crystal	symmetry	functional	remark	result
Pd3 S8	R-3	r²SCAN	-	average volume per atom 18.3 Å3/atom
Gd4 N2 S3	C2/m	r²SCAN	-	bulk modulus K 79 GPa
Ca4 O32 Ta1 V8 Zr3	I-42m	r²SCAN	-	shear modulus 58 GPa; modulus of elasticity 155 GPa
NaNb3O8	Pmmn	HSE06	-	calculated lowest direct bandgap 4.30 eV; calculated SOC-corrected band gap 4.14 eV
Ca1 Ni4 Zn1	P-6m2	r²SCAN	-	bulk modulus K 125 GPa
Br1 Se15 Zn16	Cm	PBEsol	-	shear modulus 22 GPa; modulus of elasticity 58 GPa
Cu3 La2 Zn2	Cmcm	r²SCAN+rVV10	-	average volume per atom 19.5 Å3/atom
B4 C4 Nb7	Immm	r²SCAN, harmonic	-	lowest Γ-point optical phonon frequency (r2SCAN, negative if imaginary) 90 cm⁻¹; highest zone-centre mode frequency from r²SCAN, neglecting LO–TO splitting 737 cm⁻¹; lowest r2SCAN vibrational frequency among modes that double the unit cell (negative for an imaginary mode) 49 cm⁻¹; frequency of the most unstable phonon mode from r2SCAN (negative, or 0 if all modes are stable) 0 cm⁻¹; highest frequency in the r²SCAN phonon dispersion 738 cm⁻¹; mode-averaged phonon frequency ω_avg from the r2SCAN meta-GGA 415 cm⁻¹
C1 Y3	P-3m1	r²SCAN+D4	-	max. atomic moment 0.17 μB; saturation magnetization 0.00 T; magnitude of the spin polarization at the Fermi level 0.00 %; energy change from FM to the most stable non-FM ordering -8 meV per magnetic atom
Bi1 O6 Sm3	Ia-3	HSE06	4f levels left out	calculated lowest direct bandgap 3.51 eV; calculated SOC-corrected band gap 3.29 eV
Os1 Re1(0001) slab	P-6m2	r²SCAN	-	surface energy 3.01 J m-2
Cu1 Ni3	I4/mmm	r²SCAN	-	Wulff shape elongation 1; flatness of the Wulff polyhedron 1; mean specific surface energy of the Wulff polyhedron 2.11 J m-2; formation energy at a particle size of 5 nm 0.224 eV per atom; equilibrium morphology sphericity 0.92; contribution of {001} to the surface area of the equilibrium crystal shape (ECS) 4.9 %